Computed values

Formula; Space group; System; Functional; Na-Ge bond length (4 nearest Ge atoms) [Å]; Longitudinal force constant Φ_L(Na–Ge) for the 4 Ge atoms nearest to Na [eV/Å²]; Interatomic distance r between Na and its 5th–10th closest Ge atoms [Å]; Na–Ge stretching force constant for the 5th to 10th nearest Ge atoms [eV/Å²]
diamond-cubic Ge; Fd-3m; interstitial Na, charge +1; HSE06 hybrid DFT; 2.60; 3.8; 2.89; 1.7